Calculated properties

With r²SCAN, we obtain for AgOs(PO4)2 (C2/m) an electron effective mass at 4° from the a axis of 8.2 m0, an electron effective mass along b of 15 m0 and an electron mass 4° off the ab-plane normal of 35 m0.
With r²SCAN, we obtain for GaV3O9 (gallium vanadium oxide) (C2/c) an electron m* at 7° relative to the c axis of 3.3 m0, a CB effective mass m_e* at 7° from the a* direction of 4.6 m0 and an electron effective mass along b of 5.7 m0.
Calculations on C6H18HgMnN4Sb2Se5 (P-1) with r2SCAN+rVV10 yield an effective mass m_n* for electrons 6° away from [1−10] of 0.25 m0 and an effective mass m_n* for electrons 14° away from [110] of 3.3 m0.
Calculations on C10H12MoO2S4 (P-1) with r2SCAN+rVV10 yield an effective mass m_n* for electrons 4° away from [1−1−1] of 2.8 m0 and a CB effective mass m_e* at 21° from the a* direction of 5.1 m0.